Calculated properties

1. C2H8Cl2N4O2Zn [P-1]: rVV10 formation enthalpy -0.7 eV per atom
2. Al2GaSe3 [C2/m]: rev-vdW-DF2 formation enthalpy -0.7 eV per atom
3. MgSnPbTe3 [C2/c], C2 ordered phase, 71% dissimilar pairs: r2SCAN meta-GGA (remark: doubtful: a label or description may not fit the structure that was computed) formation enthalpy -0.6 eV per atom
4. Al4Ga2P5As [Cm]: DFT-LDA (remark: doubtful: it includes the strain energy of another functional's geometry) formation enthalpy -0.5 eV per atom